Computed values

r2SCAN meta-GGA gives an O atom (bonded to 2 In and 1 Ga; 3.93 Å from the defect) at interstitial H (charge -1; as a hydroxyl; nearest metals Zn at 2.3 Å, In at 2.5 Å, Zn at 2.6 Å, In at 2.8 Å and In at 2.8 Å) in amorphous In-Ga-Zn oxide (In:Ga:Zn = 2:1:3) (remark: not checked against measurements; a learned potential made the glass; it may ionize in a larger cell; metals trap two of the electrons, and in HSE06 such forms are almost never as stable as charge +1; without the cell's charged background, about 0.2 eV higher per unit of positive charge; with the core hole its sign may differ) an O 1s XPS binding energy shift (initial-state approximation) referenced to the mean of all O sites in the defect-free film of 0.02 eV and a change in the atom's initial-state O 1s binding energy on introducing the defect of -0.11 eV.
r2SCAN meta-GGA gives an O atom (bonded to 4 In; 3.84 Å from the defect) at an O vacancy with one H 2.2 Å away (charge -1; as H on metal; the missing O was bonded to 2 In and 1 Zn; the metals nearest to the vacant site are In at 1.6 Å, Zn at 1.7 Å, In at 2.4 Å, Ga at 3.3 Å and In at 3.5 Å) in amorphous mixed oxide of indium, gallium and zinc in the atomic proportions 3:1:1 (remark: not checked against measurements; a learned potential made the glass; it may ionize in a larger cell; metals trap two of the electrons, and in HSE06 such forms are almost never as stable as charge +1; without the cell's charged background, about 0.2 eV higher per unit of positive charge; with the core hole its sign may differ) an O 1s XPS binding energy shift (initial-state approximation) referenced to the mean of all O sites in the defect-free film of 0.00 eV and a change in the atom's initial-state O 1s binding energy on introducing the defect of -0.05 eV.
r2SCAN meta-GGA gives an O atom (bonded to 3 In; to 3 In and 1 Zn without the defect; 2.60 Å from the defect) at an O vacancy holding one H (charge -1; as H on metal; the missing O was bonded to 1 In and 2 Zn; nearest metals Zn at 1.8 Å, In at 2.4 Å, Zn at 2.4 Å, In at 3.4 Å and Zn at 3.7 Å) in indium zinc oxide (amorphous, 1 In per 1 Zn) (remark: not checked against measurements; a learned potential made the glass; it may ionize in a larger cell; metals trap two of the electrons, and in HSE06 such forms are almost never as stable as charge +1; without the cell's charged background, about 0.2 eV higher per unit of positive charge; with the core hole its sign may differ) an O 1s XPS binding energy shift (initial-state approximation) referenced to the mean of all O sites in the defect-free film of -0.05 eV and a change in the atom's initial-state O 1s binding energy on introducing the defect of -0.11 eV.
r2SCAN meta-GGA gives an O atom (bonded to 1 Ga and 2 Zn; 2.83 Å from the defect) at an O vacancy holding one H (charge +1; as H on metal; the missing O was bonded to 1 In and 2 Ga; nearest metals Ga at 1.6 Å, Ga at 2.8 Å, In at 2.8 Å, In at 2.9 Å and Zn at 3.2 Å) in amorphous mixed oxide of indium, gallium and zinc in the atomic proportions 1:2:1 (remark: not checked against measurements; a learned potential made the glass; without the cell's charged background, about 0.2 eV higher per unit of positive charge; with the core hole its sign may differ) an O 1s XPS binding energy shift (initial-state approximation) referenced to the mean of all O sites in the defect-free film of -0.13 eV and a change in the atom's initial-state O 1s binding energy on introducing the defect of 0.11 eV.
r2SCAN meta-GGA gives an O atom (bonded to 3 Ga; 3.98 Å from the defect) at interstitial H (charge -1; as a hydroxyl; nearest metals Ga at 2.2 Å, Ga at 2.3 Å, In at 2.7 Å, Ga at 3.3 Å and Ga at 3.6 Å) in indium gallium oxide (amorphous, 1 In per 5 Ga) (remark: not checked against measurements; a learned potential made the glass; the structure isn't a minimum in HSE06; it may ionize in a larger cell; metals trap two of the electrons, and in HSE06 such forms are almost never as stable as charge +1; without the cell's charged background, about 0.2 eV higher per unit of positive charge; with the core hole its sign may differ) an O 1s XPS binding energy shift (initial-state approximation) referenced to the mean of all O sites in the defect-free film of 0.22 eV and a change in the atom's initial-state O 1s binding energy on introducing the defect of 0.05 eV.
r2SCAN meta-GGA predicts that interstitial H (charge +1) in amorphous mixed oxide of indium, gallium and zinc in the atomic proportions 4:1:1 (remark: not checked against measurements; a learned potential made the glass; without the cell's charged background, about 0.2 eV higher per unit of positive charge; with the core hole its sign may differ; some sites aren't minima in HSE06; some sites include a lasting rearrangement of the glass) has an initial-state O 1s core-level shift (CLS) in binding energy versus the same atoms in the pristine host, averaged first over non-OH O within a 4 Å radius of the defect and then over 30 defect sites of 0.09 eV, a ΔBE(O 1s) (initial state, with defect minus without for the same atoms, mean over non-OH O at r ≤ 4 Å from the defect, min over 30 sites) of -0.12 eV and an initial-state O 1s core-level shift (CLS) in binding energy, averaged over non-OH O within a 4 Å radius of the defect versus the same atoms in the pristine host, highest among 30 defect sites of 0.27 eV.
r2SCAN meta-GGA predicts that an O atom (bonded to 3 In; 2.28 Å from the defect) at an O vacancy holding two H (charge 0; as two H on metals; the missing O was bonded to 2 In and 2 Ga; nearest metals Ga at 1.8 Å, In at 2.3 Å, Ga at 2.5 Å, In at 2.6 Å and Ga at 3.5 Å) in indium gallium oxide (amorphous, 3 In per 1 Ga) (remark: not checked against measurements; a learned potential made the glass; with the core hole its sign may differ) has an O 1s XPS binding energy shift (initial-state approximation) referenced to the mean of all O sites in the defect-free film of -0.08 eV and a change in the atom's initial-state O 1s binding energy on introducing the defect of -0.14 eV.
r2SCAN meta-GGA predicts that an O atom (bonded to 3 In and 1 Ga; 2.85 Å from the defect) at interstitial H (charge -1; as a hydroxyl; nearest metals In at 2.5 Å, In at 2.7 Å, In at 2.8 Å, Ga at 2.8 Å and Ga at 2.9 Å) in amorphous mixed oxide of indium, gallium and zinc in the atomic proportions 10:1:1 (remark: not checked against measurements; a learned potential made the glass; it may ionize in a larger cell; metals trap two of the electrons, and in HSE06 such forms are almost never as stable as charge +1; without the cell's charged background, about 0.2 eV higher per unit of positive charge; with the core hole its sign may differ) has an O 1s XPS binding energy shift (initial-state approximation) referenced to the mean of all O sites in the defect-free film of -0.55 eV and a change in the atom's initial-state O 1s binding energy on introducing the defect of -0.59 eV.
r2SCAN meta-GGA gives an O atom (bonded to 3 In; 2.73 Å from the defect) at an O vacancy (charge +2; the missing O was bonded to 2 In, 1 Ga and 1 Zn; nearest metals In at 2.3 Å, Zn at 2.3 Å, In at 2.9 Å, Ga at 2.9 Å and Ga at 3.4 Å) in amorphous mixed oxide of indium, gallium and zinc in the atomic proportions 2:3:1 (remark: not checked against measurements; a learned potential made the glass; without the cell's charged background, about 0.2 eV higher per unit of positive charge; with the core hole its sign may differ) an O 1s XPS binding energy shift (initial-state approximation) referenced to the mean of all O sites in the defect-free film of -0.29 eV and a change in the atom's initial-state O 1s binding energy on introducing the defect of 0.15 eV.
r2SCAN meta-GGA predicts that an O atom (bonded to 3 Ga; 3.71 Å from the defect) at interstitial H (charge -1; as a hydroxyl; nearest metals Ga at 2.5 Å, In at 2.7 Å, Ga at 2.8 Å, Ga at 3.0 Å and In at 3.1 Å) in indium gallium oxide (amorphous, 1 In per 2 Ga) (remark: not checked against measurements; a learned potential made the glass; metals trap two of the electrons, and in HSE06 such forms are almost never as stable as charge +1; without the cell's charged background, about 0.2 eV higher per unit of positive charge; with the core hole its sign may differ) has an O 1s XPS binding energy shift (initial-state approximation) referenced to the mean of all O sites in the defect-free film of 0.84 eV and a change in the atom's initial-state O 1s binding energy on introducing the defect of -0.12 eV.
r2SCAN meta-GGA predicts that an O atom (bonded to 2 Ga and 1 Zn; 3.21 Å from the defect) at interstitial H (charge -1; as H on metal; nearest metals Ga at 1.6 Å, Zn at 1.8 Å, Ga at 2.9 Å, Ga at 3.2 Å and Zn at 3.2 Å) in gallium zinc oxide (amorphous, 2 Ga per 1 Zn) (remark: not checked against measurements; a learned potential made the glass; usually not the lowest form at this charge; without the cell's charged background, about 0.2 eV higher per unit of positive charge; with the core hole its sign may differ) has an O 1s XPS binding energy shift (initial-state approximation) referenced to the mean of all O sites in the defect-free film of -0.73 eV and a change in the atom's initial-state O 1s binding energy on introducing the defect of -0.33 eV.
r2SCAN meta-GGA gives an O atom (bonded to 1 In, 1 Ga and 2 Zn; 2.61 Å from the defect) at an O vacancy with one H 2.1 Å away (charge -1; as H on metal; the missing O was bonded to 2 Ga and 1 Zn; the metals nearest to the vacant site are Ga at 1.4 Å, Ga at 1.4 Å, Zn at 1.9 Å, Ga at 3.8 Å and In at 3.8 Å) in low-density a-InGaZnO4 model with ρ = 5.24 g·cm⁻³ (remark: not checked against measurements; a learned potential made the glass; metals trap two of the electrons, and in HSE06 such forms are almost never as stable as charge +1; without the cell's charged background, about 0.2 eV higher per unit of positive charge; with the core hole its sign may differ) an O 1s XPS binding energy shift (initial-state approximation) referenced to the mean of all O sites in the defect-free film of -0.12 eV and a change in the atom's initial-state O 1s binding energy on introducing the defect of -0.09 eV.
r2SCAN meta-GGA predicts that an O atom (bonded to 1 Ga and 2 Zn; to 1 Ga and 3 Zn without the defect; 3.49 Å from the defect) at interstitial H (charge -1; as a hydroxyl; nearest metals Ga at 2.4 Å, Zn at 2.6 Å, Zn at 2.7 Å, Zn at 2.8 Å and Zn at 2.8 Å) in gallium zinc oxide (amorphous, 1 Ga per 5 Zn) (remark: not checked against measurements; a learned potential made the glass; metals trap two of the electrons, and in HSE06 such forms are almost never as stable as charge +1; includes a lasting rearrangement of the glass; without the cell's charged background, about 0.2 eV higher per unit of positive charge; with the core hole its sign may differ) has an O 1s XPS binding energy shift (initial-state approximation) referenced to the mean of all O sites in the defect-free film of -0.27 eV and a change in the atom's initial-state O 1s binding energy on introducing the defect of -0.49 eV.
r2SCAN meta-GGA predicts that an O atom (bonded to 1 In, 2 Ga and 1 Zn; to 1 In, 1 Ga and 1 Zn without the defect; 2.75 Å from the defect) at interstitial H (charge -1; as H on metal; nearest metals In at 1.8 Å, In at 2.2 Å, Ga at 3.0 Å, Zn at 3.6 Å and In at 3.7 Å) in amorphous In-Ga-Zn oxide (In:Ga:Zn = 3:2:1) (remark: not checked against measurements; a learned potential made the glass; usually not the lowest form at this charge; includes a lasting rearrangement of the glass; without the cell's charged background, about 0.2 eV higher per unit of positive charge; with the core hole its sign may differ) has an O 1s XPS binding energy shift (initial-state approximation) referenced to the mean of all O sites in the defect-free film of 0.13 eV and a change in the atom's initial-state O 1s binding energy on introducing the defect of 0.23 eV.
r2SCAN meta-GGA predicts that an O atom (bonded to 3 In and 1 Ga; 3.90 Å from the defect) at interstitial H (charge -1; as a hydroxyl; nearest metals Ga at 2.4 Å, In at 2.5 Å, Ga at 2.7 Å, Zn at 2.7 Å and In at 2.7 Å) in amorphous mixed oxide of indium, gallium and zinc in the atomic proportions 2:1:1 (remark: not checked against measurements; a learned potential made the glass; metals trap two of the electrons, and in HSE06 such forms are almost never as stable as charge +1; includes a lasting rearrangement of the glass; without the cell's charged background, about 0.2 eV higher per unit of positive charge; with the core hole its sign may differ) has an O 1s XPS binding energy shift (initial-state approximation) referenced to the mean of all O sites in the defect-free film of 0.72 eV and a change in the atom's initial-state O 1s binding energy on introducing the defect of -0.36 eV.
r2SCAN meta-GGA predicts that an O atom (bonded to 1 In and 3 Zn; 3.64 Å from the defect) at an O vacancy holding one H (charge +1; as H on metal; the missing O was bonded to 1 In and 3 Zn; nearest metals Zn at 1.9 Å, Zn at 1.9 Å, In at 2.4 Å, Zn at 2.8 Å and In at 3.0 Å) in amorphous In-Zn oxide (In:Zn = 1:2) (remark: not checked against measurements; a learned potential made the glass; includes a lasting rearrangement of the glass; without the cell's charged background, about 0.2 eV higher per unit of positive charge; with the core hole its sign may differ) has an O 1s XPS binding energy shift (initial-state approximation) referenced to the mean of all O sites in the defect-free film of 0.18 eV and a change in the atom's initial-state O 1s binding energy on introducing the defect of -0.04 eV.
r2SCAN meta-GGA gives an O atom (bonded to 1 In and 3 Zn; 3.33 Å from the defect) at an O vacancy with one H 3.3 Å away (charge -1; as H on metal; the missing O was bonded to 2 In and 2 Zn; the metals nearest to the vacant site are In at 1.6 Å, Zn at 1.8 Å, Zn at 2.0 Å, Zn at 2.3 Å and Zn at 3.6 Å) in amorphous mixed oxide of indium, gallium and zinc in the atomic proportions 5:1:6 (remark: not checked against measurements; a learned potential made the glass; it may ionize in a larger cell; metals trap two of the electrons, and in HSE06 such forms are almost never as stable as charge +1; without the cell's charged background, about 0.2 eV higher per unit of positive charge; with the core hole its sign may differ) an O 1s XPS binding energy shift (initial-state approximation) referenced to the mean of all O sites in the defect-free film of -0.11 eV and a change in the atom's initial-state O 1s binding energy on introducing the defect of -0.11 eV.
r2SCAN meta-GGA gives an O atom (bonded to 1 In and 2 Ga; 3.45 Å from the defect) at interstitial H (charge -1; as a hydroxyl; nearest metals Ga at 2.3 Å, In at 2.6 Å, In at 2.8 Å, In at 2.8 Å and Ga at 3.0 Å) in amorphous mixed oxide of indium, gallium and zinc in the atomic proportions 3:1:2 (remark: not checked against measurements; a learned potential made the glass; it may ionize in a larger cell; metals trap two of the electrons, and in HSE06 such forms are almost never as stable as charge +1; without the cell's charged background, about 0.2 eV higher per unit of positive charge; with the core hole its sign may differ) an O 1s XPS binding energy shift (initial-state approximation) referenced to the mean of all O sites in the defect-free film of -0.05 eV and a change in the atom's initial-state O 1s binding energy on introducing the defect of -0.17 eV.
r2SCAN meta-GGA gives an O atom (bonded to 1 In and 3 Zn; to 1 In and 2 Zn without the defect; 2.41 Å from the defect) at interstitial H (charge -1; as H on metal; nearest metals Zn at 1.7 Å, In at 1.9 Å, Zn at 2.2 Å, In at 2.5 Å and Zn at 2.9 Å) in indium zinc oxide (amorphous, 1 In per 3 Zn) (remark: not checked against measurements; a learned potential made the glass; usually not the lowest form at this charge; without the cell's charged background, about 0.2 eV higher per unit of positive charge; with the core hole its sign may differ) an O 1s XPS binding energy shift (initial-state approximation) referenced to the mean of all O sites in the defect-free film of -0.51 eV and a change in the atom's initial-state O 1s binding energy on introducing the defect of -0.35 eV.
r2SCAN meta-GGA predicts that an O atom (bonded to 3 In and 1 Ga; 2.36 Å from the defect) at an O vacancy (charge +2; the missing O was bonded to 1 In and 2 Ga; nearest metals Ga at 2.2 Å, Ga at 2.3 Å, In at 2.5 Å, Ga at 2.8 Å and Ga at 3.6 Å) in indium gallium oxide (amorphous, 1 In per 1 Ga) (remark: not checked against measurements; a learned potential made the glass; without the cell's charged background, about 0.2 eV higher per unit of positive charge; with the core hole its sign may differ) has an O 1s XPS binding energy shift (initial-state approximation) referenced to the mean of all O sites in the defect-free film of 0.82 eV and a change in the atom's initial-state O 1s binding energy on introducing the defect of 0.64 eV.
r2SCAN meta-GGA gives an O atom (bonded to 2 Ga and 1 Zn; 3.09 Å from the defect) at interstitial H (charge -1; as H on metal; nearest metals Ga at 1.6 Å, Ga at 2.7 Å, Ga at 3.2 Å, Ga at 3.2 Å and Zn at 3.4 Å) in gallium zinc oxide (amorphous, 5 Ga per 1 Zn) (remark: not checked against measurements; a learned potential made the glass; usually not the lowest form at this charge; includes a lasting rearrangement of the glass; without the cell's charged background, about 0.2 eV higher per unit of positive charge; with the core hole its sign may differ) an O 1s XPS binding energy shift (initial-state approximation) referenced to the mean of all O sites in the defect-free film of 0.09 eV and a change in the atom's initial-state O 1s binding energy on introducing the defect of -0.21 eV.
r2SCAN meta-GGA gives an O atom (bonded to 1 In and 2 Ga; 3.67 Å from the defect) at interstitial H (charge +1; as a hydroxyl; nearest metals Ga at 2.5 Å, In at 2.7 Å, In at 2.8 Å, Ga at 3.1 Å and In at 3.1 Å) in indium gallium oxide (amorphous, 2 In per 1 Ga) (remark: not checked against measurements; a learned potential made the glass; includes a lasting rearrangement of the glass; without the cell's charged background, about 0.2 eV higher per unit of positive charge; with the core hole its sign may differ) an O 1s XPS binding energy shift (initial-state approximation) referenced to the mean of all O sites in the defect-free film of -0.36 eV and a change in the atom's initial-state O 1s binding energy on introducing the defect of 0.29 eV.
r2SCAN meta-GGA gives an O atom (bonded to 2 In and 1 Ga; 2.80 Å from the defect) at an O vacancy holding one H (charge +1; as H on metal; the missing O was bonded to 1 In, 1 Ga and 1 Zn; nearest metals Ga at 1.9 Å, Zn at 2.2 Å, Zn at 2.7 Å, In at 3.0 Å and Ga at 3.7 Å) in amorphous mixed oxide of indium, gallium and zinc in the atomic proportions 2:1:2 (remark: not checked against measurements; a learned potential made the glass; without the cell's charged background, about 0.2 eV higher per unit of positive charge; with the core hole its sign may differ) an O 1s XPS binding energy shift (initial-state approximation) referenced to the mean of all O sites in the defect-free film of 0.58 eV and a change in the atom's initial-state O 1s binding energy on introducing the defect of 0.06 eV.
r2SCAN meta-GGA predicts that an O atom (neighbours Zn at 1.88 Å (which has 4 O), Zn at 1.96 Å (4 O), Zn at 1.97 Å (4 O), Zn at 2.04 Å (3 O); 3.03 Å from the defect) at interstitial H (charge -1; as H on metal; nearest metals Zn at 1.6 Å, Ga at 2.1 Å, Ga at 2.4 Å, Zn at 3.0 Å and Zn at 3.1 Å) in gallium zinc oxide (amorphous, 1 Ga per 1 Zn) (remark: not checked against measurements; a learned potential made the glass; usually not the lowest form at this charge; without the cell's charged background, about 0.2 eV higher per unit of positive charge; with the core hole its sign may differ) has an O 1s XPS binding energy shift (initial-state approximation) referenced to the mean of all O sites in the defect-free film of -0.24 eV and a change in the atom's initial-state O 1s binding energy on introducing the defect of -0.68 eV.